compound  symmetry  system  functional  remark  result
monoclinic MoAl4  Cm, monoclinic  Mg replacing Mo (Mg_Mo) (10-fold site), substituted fraction x = 1/6  DFT-HSE06  -  density of states N(E) averaged over approximately EF ± 0.4 eV 0.204 states/eV per atom
La2Cu3ZnAl4  P-4m2  neutral Zn-on-Cu antisite (4-fold site), 30-atom cell  DFT-HSE06  -  density of states N(E) averaged over approximately EF ± 0.4 eV 0.429 states/eV per atom
Rh3Pt  Pm-3m  neutral Rh vacancy, 32-atom cell, Pt-rich  r2SCAN+SOC  -  formation energy E_f 1.4 eV
triclinic Mg5Pd4In4  P-1, triclinic  neutral Mg-on-In antisite (Mg_In), 26-atom supercell, referenced to the pure elements  PET-OMat-S (machine-learned potential)  doubtful: it relaxed to a cell whose proportions differ from the given one's by over 8%  formation energy E_f -0.2 eV
rhombohedral PbSnSe2(11-20)  R-3m, rhombohedral  d_slab = 10.6 Å  DFT (LDA)  -  work function 4.4 eV
cubic ordered Mg0.75Zn0.25O  P-43m, cubic  -  TPSSh  -  calculated maximum gap around the Fermi energy 3.747 eV; calculated energy separation between the highest filled and lowest empty states 3.747 eV
hexagonal Ag3CuIn3(0001)  P6_3/mmc, hexagonal  d_slab = 11.2 Å  DFT-HSE06  -  density of states N(E) averaged over approximately EF ± 0.2 eV 0.330 states/eV per atom
monoclinic SnGeSSe3  Cm, monoclinic  -  PET-MAD-S 1.6+D3(BJ) (machine-learned potential)  -  Voigt–Reuss–Hill shear modulus 18.49 GPa; VRH Young's modulus 47.71 GPa; polycrystalline Poisson's ratio ν (Hill average) 0.290
rhombohedral Cd5Zn2Se7  R3m, rhombohedral  -  revTPSS  -  calculated maximum gap around the Fermi energy 0.779 eV; calculated energy separation between the highest filled and lowest empty states 0.779 eV
tetragonal Pt6AuGa  P4/mmm, tetragonal  -  HSEsol  -  density of states N(E) averaged over approximately EF ± 0.4 eV 0.687 states/eV per atom
orthorhombic Ga4Al2P4SbAs  Cmmm, orthorhombic  -  SevenNet-l3i5 (machine-learned potential)  -  enthalpy of formation -0.1 eV per atom
monoclinic germanium ditelluride(001)  C2/c, monoclinic  d_slab = 20.1 Å  MS-B86bl  -  E_vac − E_CBM 4.8 eV
θ-manganese mononitride  I4/mmm, tetragonal  Co replacing Mn (Co_Mn), substituted fraction x = 1/16  DFT-r2SCAN  -  substitution energy 1.6 eV
monoclinic InGa2Te2Se  Cm, monoclinic  -  HSE06+D3  -  mean spacing of neighbouring layers 7.851 Å
tetragonal Zr4FeCu3  P4/mmm, tetragonal  -  PET-OMat-S (machine-learned potential)  -  bulk modulus K 116 GPa
monoclinic CsLiPbSe2(010)  C2/m, monoclinic  d_slab = 9.0 Å  DFT-PBEsol  -  calculated band gap Eg 1.9 eV